According to LDA, pyrite-type GeN2 (001) in Pa-3 (4.7 Å thick film) has an ionization potential (IP) of 5.47 eV. According to GAM, In3Bi3Te2Se4 in P1 has a me* of 0.68 m0. According to rVV10, Ni replacing Sb (next to 3 Se and 3 Te) in Sb2Se2Te in R3m (site fraction 1/14) (remark: doubtful) has a cell spin magnetic moment of 1.006 μB. At the r2SCAN level, Rh substituting for Si (next to 6 Co and 3 Ti) in TiCoSi in P31m (1 in 9) shows an average DOS within approximately ±0.4 eV of the Fermi level of 0.659 states/eV per atom.